Simulation summary

DFT-r2SCAN run on Sn substituting for W in amorphous W36Si14N50, site-averaged (remark: not checked against measurements; a learned potential made the glass; the glass settled further at some sites) finished: E_f of the substitutional defect relative to bulk Sn and bulk W = 1.57 eV
PBEsol on r2SCAN geometries run on Sn on Ni's site in amorphous Ni55W45, mean over sites (remark: not checked against measurements; a learned potential made the glass) finished: E_f of the substitutional defect relative to bulk Sn and bulk Ni = 0.91 eV
RPBE on rescaled rev-vdW-DF2 geometries run on Mg in place of one Si atom 5.1 Å below the Si/Ti-terminated Ti5Si3(0001) surface (remark: the same calculation in rev-vdW-DF2 missed its lab check on pure metals; run without spin, though it may be magnetic) finished: substitutional energy of Mg at the Si site (μ_Mg and μ_Si from the pure solids) = 3.33 eV
RPBE on rescaled rev-vdW-DF2 geometries run on single palladium atom substituted into the niobium lattice 4.6 Å beneath the (110) face (remark: the same calculation in rev-vdW-DF2 missed its lab check on pure metals) finished: substitutional energy of Pd at the Nb site (μ_Pd and μ_Nb from the pure solids) = -0.82 eV
BEEF-vdW on rescaled rev-vdW-DF2 geometries run on Ga in place of one Ti atom 0.2 Å below the TiN(100) surface (remark: the same calculation in rev-vdW-DF2 missed its lab check on pure metals) finished: substitution energy E_sub with GaH3 gas minus 3/2 H2 as the Ga reservoir and solid Ti as the Ti reservoir = 2.35 eV, segregation energy relative to the equivalent site 4.2 Å below the surface (negative if this site is favored) = -0.60 eV
r2SCAN+rVV10 on rescaled rev-vdW-DF2 geometries run on single rhodium atom substituted into the molybdenum lattice 5.2 Å beneath the (111) face (remark: the same calculation in rev-vdW-DF2 missed its lab check on pure metals) finished: substitutional energy of Rh at the Mo site (μ_Rh and μ_Mo from the pure solids) = 0.71 eV
rev-vdW-DF2 run on single antimony atom substituted into the ruthenium lattice 4.4 Å beneath the (10-11) face (remark: this method missed its lab check on pure metals) finished: substitution energy E_sub with SbH3 gas minus 3/2 H2 as the Sb reservoir and solid Ru as the Ru reservoir = -0.50 eV
PBEsol on r2SCAN geometries run on Bi substituting for Ni in amorphous Ni50Zr50, site-averaged (remark: not checked against measurements; a learned potential made the glass; only 2 sites gave a value) finished: E_f of the substitutional defect relative to bulk Bi and bulk Ni = 0.96 eV
rev-vdW-DF2 run on S substituting for one Si atom in the outermost layer of the Mo/Si-terminated tetragonal MoSi2(110) surface, S does not stay on-site when relaxed (remark: this method missed its lab check on pure metals) finished: substitutional formation energy E_f (μ_S from gaseous H2S minus H2, μ_Si from bulk solid Si) = -0.96 eV, segregation energy relative to the equivalent site 4.5 Å below the surface (negative if this site is favored) = -1.90 eV
PBEsol on r2SCAN geometries run on Li substituting for Ni in amorphous Ni60Nb40, site-averaged (remark: not checked against measurements; a learned potential made the glass; only 2 sites gave a value) finished: E_f of the substitutional defect relative to bulk Li and bulk Ni = 1.19 eV
RPBE on rescaled rev-vdW-DF2 geometries run on single scandium atom substituted into the palladium lattice 3.9 Å beneath the (100) face (remark: the same calculation in rev-vdW-DF2 missed its lab check on pure metals) finished: substitutional energy of Sc at the Pd site (μ_Sc and μ_Pd from the pure solids) = -3.61 eV
rev-vdW-DF2 run on substitutional S at the Co site 3.8 Å below the Co/Si-terminated CoSi2(110) surface (remark: this method missed its lab check on pure metals) finished: substitutional defect formation energy E_f (μ_S from gas-phase H2S minus H2, μ_Co from the ferromagnetic elemental solid) = 1.89 eV
PBEsol on r2SCAN geometries run on La substituting for Ti in amorphous TiB2, site-averaged (remark: not checked against measurements; a learned potential made the glass) finished: E_f of the substitutional defect relative to bulk La and bulk Ti = 3.48 eV
RPBE on rescaled rev-vdW-DF2 geometries run on substitutional Nb on the Si site 3.5 Å below the Ni-terminated δ-Ni2Si(100) surface, crystal axes b, a, c in order of increasing length (remark: the same calculation in rev-vdW-DF2 missed its lab check on pure metals; the clean slab may be magnetic; metastable, as a structure with a displaced host atom lies lower) finished: substitutional energy of Nb at the Si site (μ_Nb and μ_Si from the pure solids) = 1.77 eV
rev-vdW-DF2 run on substitutional Sb at the Ni site 5.0 Å below the Ni/Si-terminated NiSi(010) surface, crystal axes b, a, c in order of increasing length (remark: this method missed its lab check on pure metals) finished: substitution energy ΔE_sub (Sb source: SbH3 gas minus 3/2 H2, Ni sink: bulk ferromagnetic Ni) = 3.08 eV
PBEsol on r2SCAN geometries run on B substituting for Zr in amorphous Zr41Si11N48, site-averaged (remark: not checked against measurements; a learned potential made the glass) finished: E_f of the substitutional defect relative to bulk B and bulk Zr = 2.62 eV